Compound & Symmetry & Theory & Remark & Computed band gap [eV] \\
\hline
Fe$_5$Si & Cmmm & r2SCAN & - & 0.00 \\
DyNaK$_2$F$_6$ & I4/m & HSE06 & 4f levels left out & 8.85 \\
MgCN2 & P63/mmc & GW (G0W0 from r2SCAN) & - & 6.63 \\
Ni3PtSi2 & P4mm & HSE06 & - & 0.00 \\